Task: estimate the SOGGA result for triclinic TaSbAs (P1, #1) (remark: doubtful: it includes the strain energy of another functional's geometry).
Answer: TaAs2–TaSb2 mixing energy (C2/m endmembers as reference) 35.31 meV/atom